Computed values

Within r2SCAN+rVV10, intermetallic In2SnBi2 (space group C2/m, no. 12) is found to have a mean atomic volume of 29 Å³/atom.

Y4N2Se2S (space group C2/m, no. 12) was studied in DFT-r2SCAN, where its mean atomic volume equals 22 Å³/atom.

Within DFT-r2SCAN, thallium silver cadmium selenide (TlAgCd2Se4) (space group Cm, no. 8) is found to have a mean atomic volume of 29 Å³/atom.

Within DFT-r2SCAN, BaSr2GaO4F (space group I4/mcm, no. 140) is found to have a mean atomic volume of 15 Å³/atom.